Simulation summary

When intermetallic CaMg₃Ga₂ (C2/m, no. 12) is calculated with r²SCAN, the energy width ΔE of the hyperbolic window is 0.00 eV and the mean imaginary part of the interband dielectric function from 800 to 2500 nm is 35. When CH₅MnO₄P (Pnma, no. 62) is calculated with r2SCAN+rVV10 shifted to the HSE06 gap, the static index of refraction (electronic only) is 1.58, the electronic dielectric constant is 2.49, the index of refraction at 589 nm is 1.59, the long-wavelength refractive-index anisotropy is 0.024, the birefringence Δn at 589 nm is 0.025 and the reciprocal dispersive power is 67. We ran r²SCAN on Co₂NiInC (cobalt nickel indium carbide) (P4/mmm, no. 123) and found that its Vzz at the C nucleus is 0.33 ×10²¹ V/m² and its EFG asymmetry (C) is 0.00. When Na2PbHf3O8 (R3m) is calculated with r²SCAN, the E_form is -2.94 eV/atom. When CaRhAs (calcium rhodium arsenide) (I4/mmm, no. 139) is calculated with r²SCAN, the Ca 3d projected DOS at the Fermi level (states/eV per Ca atom) is 0.24, the Rh 4d projected DOS at the Fermi level (states/eV per Rh atom) is 0.93, the As 4s projected DOS at the Fermi level (states/eV per As atom) is 0.033 and the As 4p projected DOS at the Fermi level (states/eV per As atom) is 0.37. When intermetallic MnRu₂ (Cmcm, no. 63) is calculated with r²SCAN, the electronic DOS at the Fermi energy is 0.82 per eV per atom. When FeInZrSe3 (Cmcm) is calculated with r²SCAN, the occupation n_3d per Fe atom is 6.6, the EF-referenced center of mass of the occupied Fe 3d partial DOS is -3.01 eV, the occupation n_5s per In atom is 1.8, the EF-referenced center of mass of the occupied In 5s partial DOS is -3.94 eV, the occupation n_5p per In atom is 1.0 and the occupation n_4d per Zr atom is 2.9. When SrMgNiGe₂ (strontium magnesium nickel germanide) (I-4m2, no. 119) is calculated with r²SCAN, the V/N is 19.8 Å^3/atom. We ran r2SCAN+rVV10 on CuC8H16S4I (I4) and found that its valence-band separation Ev1 − Ev2 is 0.69 eV. We ran r²SCAN on intermetallic CoPdAl₂ (P4/mmm, no. 123) and found that its mean imaginary part of the interband dielectric function from 800 to 2500 nm is 9.9. We ran r²SCAN on Mg4Sn5 (I4/mmm) and found that its unscreened intraband plasma energy is 7.05 eV, its smallest eigenvalue of the unscreened plasma frequency tensor is 6.69 eV, its energy of the lowest plasmon mode is 12.81 eV, its LSPR quality factor −ε′/ε″ (λ = 633 nm) is 1.9, its solar absorptance of an opaque sample is 14 % and its T_lum (film thickness 10 nm) is 16 %. When RbKGeS3 (C2/m) is calculated with r2SCAN+rVV10, the average Bader volume per Rb atom is 28.9 Å3, the average Bader volume per K atom is 21.6 Å3, the average Bader volume per Ge atom is 13.2 Å3 and the average Bader volume per S atom is 36.0 Å3.